Calculated properties

Sr2RhCuO6, (100) film, about 10 Å thick, with S for the outermost O by DFT (r2SCAN) → near-Fermi-level density of states (DOS, window half-width ≈ 0.2 eV) 0.337 states/eV per atom, spin polarisation of the electronic states near the Fermi level -32.30 %, highest spin moment of any atom 1.053 μ_B
PuCoC2 [Amm2] by HSEsol → near-Fermi-level density of states (DOS, window half-width ≈ 0.2 eV) 0.077 states/eV per atom, spin polarisation of the electronic states near the Fermi level 78.88 %, highest spin moment of any atom 4.519 μ_B
ZrAgAl intermetallic, film, in (100) orientation,, approximately 11 Å thick, with Pd on the outermost Ag sites by HISS → near-Fermi-level density of states (DOS, window half-width ≈ 0.2 eV) 0.495 states/eV per atom
ScZr₂Zn₆ intermetallic, film, in (101̄0) orientation,, t_film ≈ 13 Å, surface ∥ parent {11-20}_hex by hybrid DFT (HSE06) → near-Fermi-level density of states (DOS, window half-width ≈ 0.2 eV) 0.696 states/eV per atom
CuP4 [P21/c], (010) surface, 7.3 Å film by HISS → near-Fermi-level density of states (DOS, window half-width ≈ 0.2 eV) 0.218 states/eV per atom
Nb₅Al intermetallic [Cmmm], (010) slab, 13.6 Å slab by DFT (r2SCAN) → near-Fermi-level density of states (DOS, window half-width ≈ 0.2 eV) 0.951 states/eV per atom
Ca₃Mg₄Y₂ intermetallic [P3̄m1], (112̄0) slab, 11.0 Å slab by DFT (r2SCAN) → near-Fermi-level density of states (DOS, window half-width ≈ 0.2 eV) 1.121 states/eV per atom
TaW2Mo [F-43m] by DFT (r2SCAN) → near-Fermi-level density of states (DOS, window half-width ≈ 0.2 eV) 0.395 states/eV per atom, average band velocity magnitude at E_F 8.075 10⁵ m/s
V₅Mo₃ intermetallic [P4/mmm], (110) slab, 4.3 Å slab by DFT-PBEsol → near-Fermi-level density of states (DOS, window half-width ≈ 0.2 eV) 1.653 states/eV per atom
Ca₆PdBi₂ intermetallic [P6̄2m], (101̄0) slab, 7.2 Å slab by r2SCAN+SOC → near-Fermi-level density of states (DOS, window half-width ≈ 0.2 eV) 0.513 states/eV per atom
Hf₂V₃Fe intermetallic [P6₃/mmc], (101̄0) slab, 4.4 Å slab by HSEsol → near-Fermi-level density of states (DOS, window half-width ≈ 0.2 eV) 0.684 states/eV per atom
Zr5Fe4Co [P4/mmm], (110) surface, 6.6 Å film by DFT (r2SCAN) (remark: doubtful) → near-Fermi-level density of states (DOS, window half-width ≈ 0.2 eV) 0.933 states/eV per atom, spin polarisation of the electronic states near the Fermi level -40.74 %
MgY3Ir3Zn2 [Amm2], (010) surface, 18.3 Å film by DFT-PBEsol → near-Fermi-level density of states (DOS, window half-width ≈ 0.2 eV) 0.434 states/eV per atom
IrPd2Te6 [P-31m], (10-10) surface, 6.2 Å film by DFT-PBEsol → near-Fermi-level density of states (DOS, window half-width ≈ 0.2 eV) 0.719 states/eV per atom
FeIr2Pt [I-4m2], (100) surface, 5.7 Å film by BLYP → near-Fermi-level density of states (DOS, window half-width ≈ 0.2 eV) 1.352 states/eV per atom, spin polarisation of the electronic states near the Fermi level -9.58 %, highest spin moment of any atom 3.116 μ_B
Mg₅Sn₂ intermetallic [Ibam], (110) slab, 13.1 Å slab by OFR2 → near-Fermi-level density of states (DOS, window half-width ≈ 0.2 eV) 0.331 states/eV per atom
BaRh₂Zn₂ intermetallic [I4/mmm] by vdW-DF3-opt2 → near-Fermi-level density of states (DOS, window half-width ≈ 0.2 eV) 0.419 states/eV per atom
ZrNbGa [P4/nmm] by DFT (r2SCAN) → near-Fermi-level density of states (DOS, window half-width ≈ 0.2 eV) 0.803 states/eV per atom
PdCuBr6 [C2/m] by rVV10 → near-Fermi-level density of states (DOS, window half-width ≈ 0.2 eV) 0.402 states/eV per atom, spin polarisation of the electronic states near the Fermi level -6.77 %, Voigt–Reuss–Hill shear modulus 9.07 GPa, E_VRH 23.32 GPa, highest spin moment of any atom 0.213 μ_B, Voigt-Reuss-Hill Poisson ratio ν_VRH 0.286
IrCoGe₂ (iridium cobalt germanide) [Fm3̄m] by hybrid DFT (HSE06) → near-Fermi-level density of states (DOS, window half-width ≈ 0.2 eV) 0.268 states/eV per atom, spin polarisation of the electronic states near the Fermi level 20.90 %, highest spin moment of any atom 1.787 μ_B
Ba₄CaAg intermetallic [P4/mmm] by DFT-PBEsol → near-Fermi-level density of states (DOS, window half-width ≈ 0.2 eV) 1.322 states/eV per atom, Voigt–Reuss–Hill shear modulus 7.43 GPa, E_VRH 18.87 GPa, second-order elastic constant C11 29.57 GPa, second-order elastic constant C12 3.29 GPa, second-order elastic constant C13 9.79 GPa
DyMoB4 [Pbam], (010) surface, 11.6 Å film by PBEsol+U+SOC → near-Fermi-level density of states (DOS, window half-width ≈ 0.2 eV) 0.273 states/eV per atom, highest spin moment of any atom 4.920 μ_B, highest atom-resolved orbital moment m_L in absolute value 2.255 μ_B
BaMg₂AuSi (barium magnesium gold silicide) [I4mm], (100) slab, 9.1 Å slab by rMS-RPBEl → near-Fermi-level density of states (DOS, window half-width ≈ 0.2 eV) 0.467 states/eV per atom
Ti5CN4 [I4/mmm] by r2SCAN+rVV10 → near-Fermi-level density of states (DOS, window half-width ≈ 0.2 eV) 0.373 states/eV per atom